Crystal & Symmetry & Method & Remark & Result \\
\hline
rhombohedral Br6CdK4 & R-3c, #167 & r2SCAN+rVV10 & - & high-frequency edge of the phonon DOS 183 cm^-1; frequency of the highest longitudinal optical (LO) mode at the Γ point 183 cm^-1; first moment of the normalized phonon density of states 94 cm^-1; equivalent Debye temperature for the first phonon frequency moment 181 K; largest gap in the phonon spectrum 0 cm^-1; zero-point energy 17.5 meV per atom \\
rhombohedral CaNi4O8 & R-3m, #166 & r2SCAN+U & - & high-frequency edge of the phonon DOS 675 cm^-1; frequency of the highest longitudinal optical (LO) mode at the Γ point 671 cm^-1; first moment of the normalized phonon density of states 426 cm^-1; equivalent Debye temperature for the first phonon frequency moment 818 K; largest gap in the phonon spectrum 0 cm^-1; zero-point energy 79.3 meV per atom \\
chalcopyrite CuAlS2 & I-42d & r²SCAN & - & high-frequency edge of the phonon DOS 492 cm^-1; frequency of the highest longitudinal optical (LO) mode at the Γ point 492 cm^-1; first moment of the normalized phonon density of states 252 cm^-1; equivalent Debye temperature for the first phonon frequency moment 484 K; largest gap in the phonon spectrum 60 cm^-1; zero-point energy 46.9 meV per atom \\
hexagonal O9Rh2Se3 & P6_3/m, #176 & r²SCAN & - & high-frequency edge of the phonon DOS 879 cm^-1; frequency of the highest longitudinal optical (LO) mode at the Γ point 879 cm^-1; first moment of the normalized phonon density of states 380 cm^-1; equivalent Debye temperature for the first phonon frequency moment 730 K; largest gap in the phonon spectrum 151 cm^-1; zero-point energy 70.8 meV per atom \\
monoclinic Mg2O8Rh3 & C2/m, #12 & r²SCAN & may be too low, without LO-TO splitting & high-frequency edge of the phonon DOS 666 cm^-1 \\
orthorhombic GaLi3O5Si & Pna2_1, #33 & r²SCAN & - & high-frequency edge of the phonon DOS 1080 cm^-1; frequency of the highest longitudinal optical (LO) mode at the Γ point 1080 cm^-1; first moment of the normalized phonon density of states 456 cm^-1; equivalent Debye temperature for the first phonon frequency moment 874 K; largest gap in the phonon spectrum 47 cm^-1; zero-point energy 84.7 meV per atom \\
orthorhombic Li2O4SiZn & Pmn2_1, #31 & r²SCAN & - & high-frequency edge of the phonon DOS 993 cm^-1; frequency of the highest longitudinal optical (LO) mode at the Γ point 993 cm^-1; first moment of the normalized phonon density of states 456 cm^-1; equivalent Debye temperature for the first phonon frequency moment 875 K; largest gap in the phonon spectrum 164 cm^-1; zero-point energy 84.9 meV per atom \\
HfVSi & P4/nmm & r²SCAN & - & high-frequency edge of the phonon DOS 396 cm^-1; first moment of the normalized phonon density of states 245 cm^-1; equivalent Debye temperature for the first phonon frequency moment 470 K; largest gap in the phonon spectrum 24 cm^-1; zero-point energy 45.6 meV per atom; specific heat at constant volume at 298 K 0.255 J g⁻¹ K⁻¹ \\
Zn4B6O12S & I-43m & r²SCAN & - & high-frequency edge of the phonon DOS 1160 cm^-1; frequency of the highest longitudinal optical (LO) mode at the Γ point 1150 cm^-1; first moment of the normalized phonon density of states 574 cm^-1; equivalent Debye temperature for the first phonon frequency moment 1101 K; largest gap in the phonon spectrum 0 cm^-1; zero-point energy 106.7 meV per atom \\
orthorhombic Al2As2Ga2O9 & Pbam, #55 & r²SCAN & - & high-frequency edge of the phonon DOS 952 cm^-1; frequency of the highest longitudinal optical (LO) mode at the Γ point 952 cm^-1; first moment of the normalized phonon density of states 415 cm^-1; equivalent Debye temperature for the first phonon frequency moment 797 K; largest gap in the phonon spectrum 67 cm^-1; zero-point energy 77.2 meV per atom \\
SnS2 & Fd-3m & r²SCAN & - & high-frequency edge of the phonon DOS 340 cm^-1; frequency of the highest longitudinal optical (LO) mode at the Γ point 336 cm^-1; first moment of the normalized phonon density of states 209 cm^-1; equivalent Debye temperature for the first phonon frequency moment 402 K; largest gap in the phonon spectrum 14 cm^-1; zero-point energy 38.9 meV per atom \\
tetragonal Ba8O24Sb4Zr3 & I4/mmm, #139 & r²SCAN & - & high-frequency edge of the phonon DOS 800 cm^-1; first moment of the normalized phonon density of states 306 cm^-1; equivalent Debye temperature for the first phonon frequency moment 587 K; largest gap in the phonon spectrum 34 cm^-1; zero-point energy 57.0 meV per atom; specific heat at constant volume at 298 K 0.352 J g⁻¹ K⁻¹ \\